gas-phase dissociative electron attachment e⁻ + SbCl2(NHtBu) → SbCl2 + NHtBu⁻
functional: ωB97M-V//ωB97X-D3(BJ)
remark: not checked against measurements
thermochemical threshold at 0 K: 1.96 eV

the gas-phase dissociative electron attachment e⁻ + PtMe3(NH2) → PtMe2(NH2) + CH3⁻
functional: PBE0-D3(BJ)//ωB97X-D3(BJ)
remark: not checked against measurements
thermochemical threshold at 0 K: 2.00 eV

gas-phase dissociative electron attachment e⁻ + Sb(OH)(OiPr)2 → Sb(OH)(OiPr)⁻ + OiPr
functional: ωB97M-V//ωB97X-D3(BJ)
remark: not checked against measurements
thermochemical threshold at 0 K: 2.17 eV

gas-phase dissociative ionization e⁻ + InCl2(NMe2) → InCl2 + NMe2⁺ (rearranged) + 2 e⁻
functional: r2SCAN-D4//ωB97X-D3(BJ)
remark: not checked against measurements
thermochemical threshold at 0 K: 8.07 eV

gas-phase dissociative electron attachment e⁻ + Sb(NEtMe)2(OH) → Sb(NEtMe)(OH) + NEtMe⁻
functional: B2GP-PLYP-D3(BJ)//ωB97X-D3(BJ)
remark: not checked against measurements
thermochemical threshold at 0 K: 1.86 eV

gas-phase dissociative electron attachment e⁻ + Ge(allyl)Me3 → Ge(allyl)Me2 + CH3⁻
functional: CCSD(T)//ωB97X-D3(BJ)
remark: not checked against measurements
thermochemical threshold at 0 K: 3.40 eV

gas-phase dissociative ionization e⁻ + Pt(C2Me2)(CO)2 → Pt(CO)2⁺ + MeC≡CMe + 2 e⁻, C2Me2: 2-butyne
functional: r2SCAN-D4//ωB97X-D3(BJ)
remark: not checked against measurements
thermochemical threshold at 0 K: 10.76 eV

the gas-phase ion-pair formation e⁻ + Co(EtCp)(OH) → Co(EtCp)⁺ + OH⁻ + e⁻
functional: B2GP-PLYP-D3(BJ)//ωB97X-D3(BJ)
remark: not checked against measurements
thermochemical threshold at 0 K: 9.05 eV

the gas-phase dissociative ionization e⁻ + Mn(SiH3)(CO)4 → Mn(CO)4⁺ + SiH3 + 2 e⁻
functional: ωB97M-V//ωB97X-D3(BJ)
remark: not checked against measurements; far from the other functionals; a ground state's spin is unsure
thermochemical threshold at 0 K: 9.13 eV

the gas-phase dissociative electron attachment e⁻ + Mg(SiMe3)Cl → Mg(SiMe3) + Cl⁻
functional: B2GP-PLYP-D3(BJ)//ωB97X-D3(BJ)
remark: not checked against measurements
thermochemical threshold at 0 K: 1.31 eV

the gas-phase dissociative electron attachment e⁻ + ZrF4(NCMe) → ZrF3(NCMe) + F⁻, NCMe: acetonitrile
functional: CCSD(T)//ωB97X-D3(BJ)
remark: not checked against measurements
thermochemical threshold at 0 K: 3.12 eV

gas-phase dissociative attachment (e + Y(NCO)3 → NCO⁻ + Y(NCO)2)
functional: PBE0-D3(BJ)//ωB97X-D3(BJ)
remark: not checked against measurements
thermochemical threshold at 0 K: 1.80 eV